Calculated properties

r²SCAN run on rutile GeO2 (No. 136), Mo atom occupying a Ge lattice site, net spin moment: 2 μB for charge 0, 3 μB for charge -1 (remark: one charge would lose its carrier to a band; such barriers missed their lab check, and real ones can be far lower) finished: E_b,n (classical, CC diagram, q = 0 before capture) = 0.49 eV, classical activation energy for hole capture at charge -1, from the CC diagram = 1.46 eV